Relaxed structures from a DFT study of these cases:
- C on O's site with added H near the interface of amorphous HfO2 on amorphous InGa3Zn2O8
- C on O's site near the interface of amorphous HfO2 on amorphous InGa3Zn2O8

They can include metastable forms and reference structures, such as a clean host or a free molecule. Learned potentials proposed many of the starting structures, and made any amorphous part.

A periodic cell (CGa30Hf40In10O159Zn20, charge +4), relaxed in r2SCAN:
260
Lattice="11 0 0 0 11 0 0 0 25.96" pbc="T T T"
Ga 0.9 4.856 0.214
O 0.622 1.292 0.385
Ga 1.855 9.314 0.559
O 4.551 5.722 0.7
O 0.678 7.919 0.736
O 4.338 10.968 0.673
O 10.272 5.81 0.934
O 3.513 8.443 0.927
Zn 4.786 1.885 0.984
In 9.751 2.413 1.112
O 7.673 9.938 1.343
Zn 7.281 0.838 1.736
O 1.853 5.489 1.716
O 7.231 5.862 1.663
Zn 7.122 7.949 1.814
In 9.775 9.828 1.862
O 1.018 10.307 1.917
Ga 1.414 1.266 2.123
O 6.228 2.6 2.146
Zn 5.761 4.564 2.056
Ga 4.54 9.753 2.119
O 3.169 2.002 2.163
Ga 0.515 6.764 2.278
O 9.121 7.789 2.313
O 0.611 3.011 2.39
O 9.335 0.842 2.496
Ga 8.916 5.554 2.517
In 3.484 6.754 2.474
O 8.895 3.684 2.558
Zn 2.66 3.817 2.697
O 5.273 8.045 2.869
O 5.793 0.032 3.018
O 1.705 7.839 3.189
O 4.289 4.88 3.358
O 3.347 10.149 3.465
Zn 7.559 2.831 3.632
O 10.591 5.769 3.56
Zn 4.087 0.998 3.674
Ga 1.503 9.655 3.713
Ga 0.208 4.05 3.894
O 1.182 0.725 4.034
O 10.337 9.626 4.037
O 8.143 6.043 4.247
In 10.103 0.789 4.511
In 9.113 7.9 4.473
Ga 6.776 10.599 4.486
O 1.94 4.277 4.573
Ga 5.53 7.814 4.714
O 7.156 8.837 4.697
O 3.528 6.88 4.854
O 8.044 0.93 4.951
O 10.262 2.935 5.019
O 6.654 3.506 5.139
Ga 3.535 5.02 5.144
O 3.729 1.912 5.267
Ga 7.249 5.156 5.544
O 1.683 9.394 5.604
O 5.916 6.384 5.769
O 5.925 0.164 6.025
In 1.962 1.121 5.972
Ga 2.824 8.07 6.04
Zn 5.116 2.819 6.163
O 9.788 7.852 6.45
O 4.631 8.645 6.368
O 10.845 0.305 6.579
Zn 0.015 9.318 6.615
Ga 7.502 1.047 6.764
Ga 10.517 3.312 6.786
O 4.132 4.476 6.836
O 1.168 2.616 7.228
O 10.557 5.081 7.233
Ga 4.8 10.317 7.157
O 7.989 5.153 7.262
O 3.109 0.004 7.452
Zn 5.64 7.183 7.459
O 6.35 2.237 7.602
O 9.159 2.259 7.591
Ga 9.174 6.558 7.595
O 2.115 7.466 7.646
Zn 1.065 5.885 7.848
O 8.348 10.71 7.819
Ga 9.964 0.572 8.247
O 7.415 7.567 8.281
In 7.759 3.543 8.62
Ga 4.307 4.603 8.72
O 0.406 9.816 8.682
O 5.822 10.276 8.695
Zn 1.909 2.405 8.896
Ga 7.496 9.345 8.852
Ga 2.224 10.272 8.893
O 4.594 6.615 9.032
Zn 5.554 1.391 9.202
O 3.85 2.81 9.213
O 10.252 6.89 9.171
O 2.385 5.398 9.302
Ga 2.851 7.353 9.402
O 6.092 4.58 9.506
O 3.473 9.116 9.592
O 2.055 0.697 10.014
Ga 10.727 8.649 9.989
O 9.902 0.992 10.107
O 7.179 2.065 10.126
O 8.944 9.291 10.134
In 6.478 6.531 10.17
O 8.938 4.139 10.402
O 0.969 2.993 10.535
Ga 9.666 5.838 10.613
O 1.365 7.781 10.634
O 6.414 8.651 10.62
Ga 4.875 9.742 10.721
Ga 1.729 4.616 10.819
O 4.966 0.569 10.871
Ga 8.265 0.895 11.023
Zn 0.545 0.464 11.149
In 3.447 1.922 11.186
O 8.286 6.817 11.234
Zn 7.159 3.548 11.482
O 3.375 4.039 11.633
O 0.152 5.271 11.598
Ga 8.006 8.745 11.712
In 10.228 3.033 11.866
O 0.081 9.658 11.855
O 5.862 5.994 12.349
O 7.85 10.627 12.275
O 4.41 9.06 12.402
O 8.233 2.112 12.521
Ga 1.129 8.146 12.486
C 6.503 4.955 12.729
O 2.916 0.922 12.892
O 0.074 1.366 12.86
O 2.181 6.32 13.016
Ga 2.953 4.589 13.301
O 10.591 7.409 13.27
Zn 5.713 7.921 13.283
O 7.58 8.267 13.431
Zn 10.244 10.538 13.412
O 1.424 3.638 13.62
O 9.678 4.182 13.581
Zn 3.462 10.15 13.618
Hf 0.187 5.541 13.737
O 6.776 4.822 13.993
Hf 7.446 0.884 14.096
O 2.015 8.706 14.076
Hf 1.693 1.605 14.3
O 4.067 5.234 14.576
Zn 8.911 7.618 14.559
O 5.849 2.112 14.84
O 8.928 10.797 14.85
Hf 3.047 7.117 14.876
O 4.899 7.916 15.046
O 0.479 10.975 15
O 6.069 10.597 15.128
O 8.543 2.248 15.315
Hf 8.622 4.252 15.34
O 9.746 5.999 15.273
O 3.35 2.544 15.394
O 1.412 5.83 15.411
O 2.97 10.884 15.416
Hf 5.201 3.888 15.513
O 0.699 2.313 16.028
Hf 4.676 0.772 16.223
Hf 10.026 1.101 16.163
O 7.842 7.783 16.311
Hf 1.296 9.601 16.339
Hf 6.15 8.963 16.387
O 6.913 4.692 16.481
O 2.611 7.965 16.635
O 10.796 8.023 16.674
Hf 0.09 5.991 16.916
O 9.877 4.269 16.982
Hf 2.261 3.001 17.208
O 4.372 3.942 17.294
O 10.379 10.454 17.352
O 4.77 9.991 17.479
O 6.059 1.388 17.634
O 5.414 7.491 17.751
Hf 9.12 8.671 17.774
O 3.556 1.606 17.893
O 1.597 4.756 17.921
O 7.492 9.893 17.885
O 9.558 1.768 18.009
Hf 6.764 6.077 17.985
O 2.108 10.165 17.998
Hf 3.522 8.308 18.474
O 1.181 2.044 18.683
O 8.347 6.984 18.779
Hf 5.292 2.904 18.893
Hf 10.401 3.502 18.915
O 10.732 5.912 18.918
O 1.617 7.779 19.187
Hf 10.143 0.291 19.345
O 5.985 4.911 19.301
Hf 6.578 0.188 19.36
Hf 2.756 0.546 19.465
O 3.682 6.437 19.512
O 10.094 9.037 19.496
O 8.813 4.384 19.815
O 7.004 2.246 19.857
Hf 1.695 5.81 19.873
O 4.759 1.05 20.043
O 3.502 9.597 20.085
O 0.881 10.915 20.321
O 8.397 10.966 20.281
O 4.168 3.489 20.441
O 10.002 2.051 20.494
O 0.682 4.047 20.461
Hf 9.449 6.261 20.492
Hf 0.858 8.889 20.711
O 6.243 9.793 20.923
Hf 4.636 5.382 21.135
O 2.473 1.683 21.207
O 0.291 6.871 21.297
Hf 7.786 3.349 21.387
O 8.254 7.621 21.401
Hf 0.646 2.306 21.61
O 2.605 5.682 21.695
O 6.577 4.927 21.836
O 5.315 7.21 21.925
Hf 4.47 9.123 21.9
Hf 8.163 9.605 21.874
O 10.309 9.539 22.016
Hf 4.292 2.095 22.103
O 2.34 8.49 22.123
O 9.021 5.237 22.227
O 6.311 2.232 22.515
O 4.313 0.024 22.553
O 4.231 4.059 22.897
Hf 7.189 6.627 22.892
O 8.771 2.726 23.055
Hf 1.679 6.802 23.12
O 0.528 3.475 23.199
O 0.489 0.936 23.265
O 7.189 8.671 23.467
O 8.697 10.719 23.557
Hf 10.71 10.186 23.861
Hf 9.676 4.359 23.968
O 0.347 8.223 23.973
O 4.332 8.937 24.028
O 3.227 1.747 24.064
Hf 7.16 2.165 24.447
O 5.845 5.962 24.426
O 3.152 6.386 24.392
O 0.35 5.789 24.497
O 8.626 6.398 24.503
Hf 3.953 10.871 24.591
O 6.102 0.295 24.691
Hf 1.311 2.192 24.713
Hf 4.173 4.478 24.829
O 1.948 10.283 24.968
O 8.067 3.88 25.154
Hf 7.507 9.938 25.183
O 5.45 2.995 25.396
Hf 10.219 7.343 25.405
Hf 4.682 7.46 25.376
O 2.366 3.837 25.511
O 10.719 3.483 25.569
O 9.627 9.37 25.571
Zn 7.258 5.506 25.766
O 8.244 1.217 25.915
O 6.392 8.298 25.942

A periodic cell (CGa30Hf40In10O159Zn20, charge +2), relaxed in r2SCAN:
260
Lattice="11 0 0 0 11 0 0 0 25.96" pbc="T T T"
Ga 0.896 4.833 0.205
O 0.623 1.276 0.396
Ga 1.845 9.3 0.57
O 4.542 5.701 0.701
O 0.666 7.904 0.724
O 4.326 10.959 0.672
O 10.262 5.792 0.93
O 3.507 8.431 0.918
Zn 4.778 1.872 0.996
In 9.745 2.407 1.12
O 7.659 9.93 1.334
Zn 7.272 0.83 1.727
O 1.844 5.471 1.702
O 7.219 5.849 1.664
Zn 7.109 7.939 1.821
In 9.762 9.823 1.861
O 1.009 10.294 1.928
Ga 1.404 1.253 2.141
O 6.228 2.597 2.138
Zn 5.749 4.557 2.075
Ga 4.528 9.751 2.118
O 3.16 1.991 2.171
Ga 0.507 6.749 2.265
O 9.106 7.781 2.307
O 0.593 2.996 2.392
O 9.317 0.84 2.502
Ga 8.907 5.553 2.522
In 3.471 6.748 2.474
O 8.883 3.68 2.562
Zn 2.659 3.807 2.702
O 5.253 8.05 2.865
O 5.774 0.039 3.014
O 1.699 7.835 3.153
O 4.269 4.893 3.361
O 3.333 10.143 3.464
Zn 7.553 2.814 3.645
O 10.588 5.761 3.55
Zn 4.058 0.983 3.706
Ga 1.493 9.638 3.735
Ga 0.197 4.045 3.893
O 10.31 9.633 4.014
O 1.176 0.725 4.051
O 8.145 6.054 4.237
In 10.091 0.791 4.526
In 9.085 7.923 4.478
Ga 6.761 10.628 4.492
O 1.931 4.256 4.558
Ga 5.471 7.862 4.722
O 7.125 8.861 4.68
O 3.483 6.891 4.867
O 8.024 0.963 4.955
O 10.258 2.954 5.037
O 6.601 3.545 5.096
Ga 3.498 5.039 5.155
O 3.697 1.944 5.267
Ga 7.218 5.18 5.52
O 1.638 9.324 5.597
O 5.897 6.417 5.734
O 5.895 0.2 6.011
In 1.919 1.208 6.009
Ga 2.779 8.026 6.116
Zn 5.08 2.864 6.17
O 9.75 7.885 6.445
O 4.593 8.673 6.354
O 10.833 0.318 6.556
Zn 0.015 9.313 6.664
Ga 7.477 1.069 6.79
Ga 10.469 3.384 6.807
O 4.093 4.505 6.832
Ga 4.757 10.353 7.145
O 7.96 5.19 7.229
O 1.087 2.64 7.296
O 10.538 5.133 7.303
O 3.051 0.009 7.405
Zn 5.683 7.215 7.434
O 6.326 2.292 7.581
O 9.118 2.287 7.568
Ga 9.119 6.615 7.611
O 2.04 7.456 7.704
O 8.339 10.735 7.825
Ga 9.964 0.608 8.23
Zn 0.941 5.902 8.223
O 7.416 7.632 8.269
In 7.718 3.598 8.609
Ga 4.257 4.668 8.741
O 0.373 9.858 8.67
O 5.791 10.383 8.657
O 4.553 6.656 8.907
Ga 7.448 9.401 8.889
Ga 2.196 10.341 8.897
Zn 1.82 2.653 8.988
Zn 5.511 1.522 9.207
O 3.805 2.886 9.176
O 10.194 6.938 9.197
Ga 2.851 7.406 9.438
O 6.056 4.63 9.512
O 2.365 5.491 9.562
O 3.464 9.185 9.572
O 1.989 0.787 9.973
Ga 10.71 8.714 10.018
O 9.945 1.019 10.074
O 7.244 2.037 10.083
In 6.309 6.611 10.237
O 8.932 9.337 10.185
O 8.959 4.154 10.344
O 6.403 8.806 10.546
Ga 9.561 5.892 10.638
O 1.331 7.873 10.6
O 1.153 3.156 10.725
Ga 4.848 9.89 10.698
O 4.88 0.716 10.822
Ga 8.327 0.871 11.017
Zn 0.543 0.468 11.155
In 3.34 2.02 11.198
O 8.148 6.832 11.243
Ga 1.841 4.848 11.307
Zn 7.379 3.5 11.445
O 0.017 5.357 11.618
O 3.476 4.053 11.724
Ga 7.933 8.777 11.732
In 10.326 3.113 11.907
O 5.066 6.642 11.932
O 0.114 9.678 11.882
O 7.728 10.652 12.267
O 4.391 9.36 12.398
O 8.391 2.048 12.512
Ga 1.126 8.103 12.49
Ga 4.608 5.058 12.667
O 0.057 1.357 12.845
C 6.402 4.284 12.892
O 2.083 6.386 12.864
O 2.858 1.027 12.952
Zn 5.588 8.074 13.194
O 10.538 7.46 13.311
O 1.233 3.744 13.404
O 7.497 8.263 13.438
Zn 10.432 10.51 13.493
O 9.603 4.235 13.6
Zn 3.361 10.263 13.649
Hf 0.193 5.549 13.745
Hf 7.517 0.827 14.092
O 6.853 4.409 14.07
O 1.992 8.697 14.118
Hf 1.613 1.973 14.16
O 4.16 5.286 14.506
Zn 8.899 7.592 14.497
Hf 3.047 7.029 14.792
O 9.037 10.757 14.823
O 5.858 2.032 14.857
O 0.646 0.056 15.047
O 4.886 7.938 15.018
O 6.199 10.563 15.199
O 8.608 2.191 15.332
O 9.77 5.98 15.331
O 3.339 2.529 15.394
Hf 8.676 4.196 15.398
O 1.45 5.8 15.398
Hf 5.126 3.828 15.47
O 3.201 10.624 15.552
O 0.698 2.416 16.006
Hf 4.745 0.719 16.218
Hf 10.114 1.055 16.16
O 7.873 7.764 16.276
Hf 1.434 9.562 16.267
Hf 6.164 8.883 16.359
O 6.92 4.665 16.479
O 2.689 7.868 16.624
O 10.877 7.995 16.683
Hf 0.144 5.976 16.917
O 9.916 4.252 17.043
Hf 2.297 2.972 17.206
O 4.383 3.908 17.297
O 10.417 10.419 17.359
O 6.108 1.365 17.646
O 4.938 9.956 17.649
O 5.429 7.414 17.73
Hf 9.174 8.622 17.733
O 3.593 1.555 17.875
O 1.644 4.724 17.938
O 7.58 9.854 17.878
O 9.603 1.737 18.008
Hf 6.778 6.008 17.981
O 2.184 10.076 17.994
Hf 3.559 8.261 18.454
O 1.222 1.999 18.667
O 8.379 6.924 18.743
Hf 5.307 2.85 18.888
Hf 10.433 3.459 18.916
O 10.77 5.873 18.935
O 1.647 7.723 19.187
Hf 6.545 0.081 19.29
Hf 10.116 0.233 19.332
O 6.007 4.851 19.318
Hf 2.764 0.495 19.434
O 3.712 6.392 19.526
O 10.107 8.965 19.494
O 8.845 4.344 19.837
O 7.001 2.191 19.872
Hf 1.72 5.762 19.872
O 4.754 0.999 20.039
O 3.466 9.54 20.117
O 0.874 10.872 20.283
O 8.368 10.91 20.264
O 4.168 3.443 20.439
O 10.013 1.995 20.496
O 0.718 3.989 20.469
Hf 9.463 6.24 20.471
Hf 0.887 8.853 20.678
O 6.225 9.72 20.908
Hf 4.648 5.335 21.131
O 2.473 1.614 21.209
O 0.305 6.837 21.301
Hf 7.784 3.299 21.366
O 8.24 7.586 21.382
Hf 0.653 2.255 21.604
O 2.619 5.646 21.704
O 6.587 4.881 21.845
O 5.314 7.163 21.936
Hf 4.466 9.08 21.896
Hf 8.152 9.567 21.85
O 10.306 9.513 21.994
Hf 4.294 2.046 22.084
O 2.33 8.458 22.147
O 9.033 5.238 22.235
O 6.307 2.19 22.523
O 4.324 10.983 22.558
O 4.233 4.011 22.896
Hf 7.196 6.591 22.884
O 8.768 2.697 23.046
Hf 1.669 6.771 23.107
O 0.521 3.433 23.197
O 0.485 0.898 23.27
O 7.186 8.636 23.462
O 8.685 10.684 23.542
Hf 10.692 10.149 23.838
Hf 9.673 4.328 23.952
O 0.325 8.19 23.963
O 4.327 8.905 24.032
O 3.217 1.708 24.06
Hf 7.152 2.142 24.443
O 5.839 5.93 24.426
O 3.144 6.354 24.392
O 0.341 5.76 24.495
O 8.611 6.379 24.51
Hf 3.946 10.839 24.59
O 6.1 0.267 24.7
Hf 1.306 2.158 24.715
Hf 4.169 4.45 24.817
O 1.944 10.257 24.973
O 8.058 3.862 25.138
Hf 7.499 9.904 25.171
O 5.442 2.969 25.395
Hf 10.206 7.319 25.401
Hf 4.674 7.428 25.375
O 2.362 3.807 25.505
O 10.713 3.461 25.568
O 9.614 9.348 25.565
Zn 7.25 5.481 25.769
O 8.248 1.206 25.911
O 6.386 8.27 25.942

A periodic cell (CGa30Hf40In10O159Zn20), relaxed in r2SCAN:
260
Lattice="11 0 0 0 11 0 0 0 25.96" pbc="T T T"
Ga 0.898 4.833 0.197
O 0.639 1.286 0.402
Ga 1.853 9.297 0.576
O 4.547 5.699 0.703
O 0.661 7.911 0.728
O 4.337 10.959 0.678
O 10.268 5.793 0.934
O 3.515 8.427 0.924
Zn 4.784 1.874 0.997
In 9.752 2.41 1.127
O 7.659 9.931 1.334
Zn 7.279 0.833 1.727
O 1.851 5.473 1.694
O 7.222 5.845 1.669
Zn 7.106 7.938 1.832
In 9.765 9.822 1.86
O 1.02 10.298 1.929
Ga 1.414 1.256 2.15
O 6.235 2.598 2.139
Zn 5.75 4.556 2.08
Ga 4.541 9.754 2.127
O 3.169 1.998 2.177
Ga 0.515 6.744 2.262
O 9.099 7.779 2.314
O 0.594 2.998 2.402
O 9.327 0.84 2.503
Ga 8.906 5.556 2.538
In 3.482 6.753 2.487
O 8.883 3.682 2.57
Zn 2.66 3.815 2.7
O 5.263 8.053 2.885
O 5.784 0.044 3.025
O 1.706 7.835 3.146
O 4.271 4.897 3.362
O 3.337 10.151 3.459
O 10.594 5.762 3.55
Zn 4.06 0.987 3.724
Zn 7.556 2.815 3.659
Ga 1.497 9.638 3.74
Ga 0.201 4.046 3.91
O 10.325 9.638 3.996
O 1.191 0.733 4.055
O 8.148 6.055 4.254
In 10.106 0.796 4.534
O 1.938 4.263 4.549
In 9.102 7.926 4.486
Ga 6.775 10.642 4.507
O 7.145 8.873 4.677
Ga 5.495 7.862 4.751
O 3.488 6.893 4.876
O 8.039 0.983 4.954
O 10.267 2.961 5.058
O 6.587 3.563 5.086
Ga 3.501 5.044 5.164
O 3.703 1.948 5.284
Ga 7.238 5.176 5.56
O 1.657 9.318 5.592
O 5.911 6.415 5.763
O 5.913 0.227 6.016
In 1.923 1.214 6.036
Ga 2.802 8.031 6.142
Zn 5.086 2.877 6.199
O 9.81 7.882 6.422
O 4.617 8.675 6.35
O 10.852 0.316 6.547
Zn 0.057 9.31 6.7
Ga 7.518 1.103 6.809
Ga 10.467 3.41 6.838
O 4.078 4.508 6.834
Ga 4.774 10.353 7.135
O 1.076 2.631 7.326
O 7.993 5.172 7.254
O 10.576 5.173 7.261
O 3.063 10.991 7.406
Zn 5.73 7.181 7.494
O 6.356 2.319 7.589
O 9.126 2.292 7.581
Ga 9.125 6.642 7.606
O 2.06 7.499 7.732
O 8.371 10.748 7.823
Ga 9.999 0.622 8.237
O 7.484 7.684 8.17
Zn 0.935 5.944 8.253
O 5.816 10.394 8.634
In 7.729 3.601 8.722
O 0.397 9.893 8.676
Ga 4.222 4.672 8.759
O 4.559 6.659 8.93
Ga 7.461 9.398 8.878
Ga 2.23 10.353 8.933
Zn 1.821 2.642 9.025
Zn 5.525 1.47 9.155
O 3.807 2.875 9.155
O 10.216 6.995 9.179
O 6.021 4.622 9.476
Ga 2.867 7.41 9.487
O 2.348 5.5 9.565
O 3.494 9.194 9.605
O 2.062 0.811 9.99
Ga 10.725 8.769 10.043
O 10.013 1.026 10.082
O 7.285 1.909 10.07
O 9.067 4.174 10.241
O 8.93 9.393 10.198
In 6.235 6.509 10.397
O 6.396 8.772 10.509
Ga 9.575 5.901 10.591
O 1.341 7.923 10.614
O 1.107 3.154 10.73
Ga 4.873 9.889 10.734
O 4.921 0.725 10.806
Ga 8.408 0.743 11.012
Zn 0.652 0.56 11.222
In 3.451 2.087 11.233
O 8.15 6.843 11.18
Ga 1.819 4.812 11.342
Zn 6.822 2.942 11.636
O 3.515 4.143 11.64
O 0.028 5.424 11.602
Ga 7.904 8.739 11.726
In 10.189 3.116 11.798
O 4.852 6.776 11.926
O 0.14 9.741 11.881
O 7.721 10.588 12.282
O 8.41 1.955 12.494
Ga 1.113 8.143 12.515
O 4.455 9.483 12.463
Ga 4.658 5.118 12.68
O 2.779 1.029 12.89
O 0.032 1.437 12.862
O 2.054 6.463 12.905
C 6.091 3.955 13.022
Zn 5.541 8.1 13.236
O 1.354 3.854 13.345
O 10.505 7.503 13.303
O 7.454 8.184 13.416
Zn 10.45 10.564 13.494
O 9.693 4.178 13.574
Hf 0.183 5.58 13.717
Zn 3.318 10.311 13.671
Hf 7.515 0.802 14.116
Hf 1.612 2.083 14.113
O 6.951 4.329 14.095
O 1.97 8.745 14.146
O 4.126 5.341 14.546
Zn 8.862 7.579 14.491
Hf 3.029 7.016 14.799
O 9.056 10.74 14.835
O 5.912 1.908 14.987
O 0.669 0.078 15.057
O 4.863 7.956 15.055
O 6.218 10.502 15.225
O 8.626 2.168 15.32
O 3.34 2.456 15.337
Hf 5.275 3.821 15.277
Hf 8.618 4.189 15.289
O 9.738 5.976 15.29
O 1.415 5.806 15.401
O 3.231 10.579 15.587
O 0.703 2.471 15.966
Hf 10.139 1.074 16.142
Hf 4.752 0.721 16.228
O 7.855 7.759 16.296
Hf 1.44 9.567 16.251
Hf 6.143 8.864 16.385
O 6.921 4.657 16.508
O 2.674 7.864 16.647
O 10.858 7.99 16.677
Hf 0.098 5.957 16.892
O 9.878 4.268 17.041
Hf 2.365 2.993 17.14
O 4.401 3.839 17.212
O 10.408 10.427 17.36
O 6.114 1.327 17.686
Hf 9.175 8.622 17.727
O 4.943 9.931 17.726
O 5.413 7.391 17.751
O 3.594 1.541 17.866
O 1.621 4.708 17.929
O 7.589 9.852 17.914
O 9.616 1.744 17.999
Hf 6.784 6 17.963
O 2.174 10.074 18.006
Hf 3.555 8.267 18.447
O 1.247 2.019 18.64
O 8.389 6.921 18.744
Hf 5.296 2.865 18.828
Hf 10.466 3.459 18.864
O 10.778 5.886 18.931
O 1.647 7.721 19.199
Hf 6.518 0.069 19.292
Hf 10.085 0.231 19.323
O 5.997 4.854 19.311
Hf 2.736 0.512 19.415
O 3.705 6.384 19.524
O 10.108 8.968 19.499
O 8.87 4.34 19.842
O 6.983 2.195 19.874
Hf 1.718 5.755 19.852
O 4.728 0.995 20.049
O 3.413 9.538 20.146
O 0.845 10.893 20.28
O 8.348 10.914 20.287
O 4.165 3.438 20.411
O 10 1.999 20.484
O 0.717 3.989 20.471
Hf 9.468 6.237 20.454
Hf 0.902 8.867 20.662
O 6.209 9.702 20.931
Hf 4.652 5.327 21.102
O 2.457 1.614 21.219
Hf 7.794 3.287 21.334
O 0.306 6.842 21.303
O 8.232 7.583 21.378
Hf 0.637 2.259 21.589
O 2.62 5.641 21.696
O 6.594 4.871 21.83
Hf 8.145 9.559 21.848
O 5.31 7.153 21.938
Hf 4.449 9.073 21.895
Hf 4.301 2.033 22.042
O 10.302 9.508 21.998
O 9.035 5.257 22.247
O 2.316 8.458 22.172
O 6.307 2.175 22.526
O 4.316 10.978 22.562
O 4.234 3.996 22.878
Hf 7.198 6.578 22.871
O 8.77 2.693 23.036
Hf 1.661 6.763 23.088
O 0.514 3.429 23.196
O 0.477 0.894 23.275
O 7.193 8.623 23.473
O 8.678 10.681 23.546
Hf 10.684 10.144 23.831
Hf 9.671 4.323 23.941
O 0.319 8.185 23.969
O 4.332 8.903 24.038
O 3.216 1.704 24.07
Hf 7.155 2.138 24.431
O 5.836 5.92 24.424
O 3.142 6.347 24.386
O 0.338 5.758 24.494
O 8.605 6.383 24.521
Hf 3.95 10.841 24.59
O 6.105 0.261 24.704
Hf 1.307 2.155 24.707
Hf 4.17 4.441 24.793
O 1.954 10.252 24.98
O 8.05 3.865 25.123
Hf 7.496 9.89 25.17
O 5.443 2.966 25.392
Hf 10.204 7.315 25.4
Hf 4.67 7.417 25.372
O 2.362 3.809 25.494
O 10.71 3.462 25.57
O 9.609 9.345 25.569
Zn 7.248 5.481 25.771
O 8.254 1.218 25.915
O 6.383 8.259 25.952
